* amorphous Si₂₁.₄Al₁₁.₃Y₄.₉O₅₃.₁N₉.₄: r²SCAN+rVV10 (remark: a learned potential made the glass) ρ 3.025 g/cm^3, modulus of elasticity in tension 108 GPa, avg. CN of cations 4.39, average bond distance 1.828 angstrom, E_form -2.81 eV/atom